Simulation summary

PtGeBi (space group P213) by r²SCAN -> unscreened Drude plasma energy 2.88 eV, lowest bulk plasmon energy 15.32 eV, plasmonic figure of merit −ε′/ε″ at 633 nm 0.10, opaque-surface solar absorptance α<sub>sol</sub> 34 %, luminous transmittance T<sub>lum</sub> for a 10 nm thin film 16 %, average interband ε₂ between 800 and 2500 nm 61